Formula, Symmetry, Case, Method, Remark, Result
SrAs(100) slab, "Immm, orthorhombic", 13.7 Å thick, rev-vdW-DF2, doubtful, E_vac − EF 2.95 eV
Zr₆PdTe₂(10-10) slab, "P-62m, hexagonal", 13.3 Å thick, GGA-PBEsol, -, E_surf 1.45 J m-2
TiGeSe₄, "I4₁/a, tetragonal", -, GGA-PBEsol, -, theoretical band gap 0.00 eV
RhSb3Se3S5, Cm, -, HSE06+D3(BJ), -, theoretical band gap 0.00 eV
Ra2GeO4, I4/mmm, -, HSE, -, theoretical band gap 3.77 eV
SrTiF6, -, "(110) film, about 9 Å thick (on the ordered crystal's own axes), with Cl for the outermost F", GGA-PBEsol, -, ionization energy 5.61 eV
Pt₃In₂, "P6₃/mmc, hexagonal", "Lu atom occupying an In lattice site (site 1 of 3), site fraction 1/16", vdW-DF-cx, -, average DOS within approximately ±0.4 eV of the Fermi level 0.228 states/eV per atom
Nb₂Fe(100) slab, "I4/mmm, tetragonal", 7.8 Å thick, vdW-DF-C09, -, net spin moment 0.44 Bohr magnetons per atom
HfTiS2Se2, C2/m, "sheet, 1 layer", HSE06+D3, -, EA 5.21 eV
WNi₂(10-10) slab, "P6/mmm, hexagonal", 10.5 Å thick, BEEF-vdW, -, average DOS within approximately ±0.2 eV of the Fermi level 1.005 states/eV per atom
ZnSnPAs, "I2₁2₁2₁, orthorhombic", "Pb atom occupying a Sn lattice site, x_Pb = 25%", HSE, doubtful, lattice volume change on a per-atom basis 1.252 %
Cd₃Zn₂S₃Te₂, "Cm, monoclinic", "Ga atom occupying a Cd lattice site (site 3 of 3), site fraction 1/9", SOGGA, -, substitution energy E_sub 0.91 eV
W₃AlO₈, "P-1, triclinic", -, GGA-PBEsol, -, average DOS within approximately ±0.4 eV of the Fermi level 0.307 states/eV per atom
Zr₂TiSiO₈, "Pm, monoclinic", -, GGA-PBEsol, doubtful: the cell and its end members may not have kept one structure, ZrTiO₄–ZrSiO₄ mixing energy (Pmn21 endmembers as reference) 0.827 meV per atom
Cd₄HgSeTe₄, "Cm, monoclinic", "vanadium atom occupying a Cd lattice site (site 4 of 4), site fraction 1/12", r²SCAN+D3(BJ)-ATM, -, substitution energy E_sub 0.79 eV
CsHgTlCl₆, "P312, trigonal", "Pb atom occupying a Tl lattice site, site fraction 1/6", r²SCAN, -, M_tot per cell 1 μB; maximum site-projected spin moment 0.212 μB